Calculated properties

formula, symmetry, system, functional, result
SnSiGe2, Pm, -, r2SCAN, lowest zone-centre optic mode frequency (negative when imaginary) 49.86 1/cm
Na2Ge2O5, C2/m, -, MACE-MPA-0 (machine-learned potential), lowest zone-centre optic mode frequency (negative when imaginary) -115.5 1/cm
Sr2GaO4, "I4/mmm, no. 139", at the lattice parameters of Sr2AlO4, PBEsol, lowest zone-centre optic mode frequency (negative when imaginary) 122.1 1/cm
ordered Y3Zn2In0.5Ga0.5, "C2/m, no. 12", -, r2SCAN, lowest zone-centre optic mode frequency (negative when imaginary) 70.13 1/cm
In3Ga2As2Bi3, "R3m, no. 160", -, PBEsol, lowest zone-centre optic mode frequency (negative when imaginary) 20.41 1/cm
Ca2SnGeTe4, P2/m, -, SevenNet-l3i5 (machine-learned potential), lowest zone-centre optic mode frequency (negative when imaginary) 36.61 1/cm
Ca10CuAg, I4/mmm, +2.4% biaxial strain in the (110) plane, r2SCAN, lowest zone-centre optic mode frequency (negative when imaginary) 43.43 1/cm
Au2NiIn, "I4/mmm, no. 139", -, PBEsol, lowest zone-centre optic mode frequency (negative when imaginary) 69.98 1/cm
Cr4Zn, "I4/m, no. 87", -, r2SCAN, lowest zone-centre optic mode frequency (negative when imaginary) 186.8 1/cm
NaCdGaTe3, Cm, -, PBEsol, lowest zone-centre optic mode frequency (negative when imaginary) 15.00 1/cm
ZrPtNi4, "F-43m, no. 216", -, PBEsol, lowest zone-centre optic mode frequency (negative when imaginary) 125.0 1/cm
Mg2SeCl2, "P-3m1, no. 164", -, r2SCAN+D3(BJ), lowest zone-centre optic mode frequency (negative when imaginary) 99.99 1/cm; orientation-averaged phonon thermal conductivity at 300 K 4.828 W m-1 K-1; in-plane (⊥ c) lattice thermal conductivity at 300 K 6.609 W m-1 K-1; κ_ph ∥ c at 300 K 1.264 W m-1 K-1; average κ_L at 300 K (isotopically pure) 4.933 W m-1 K-1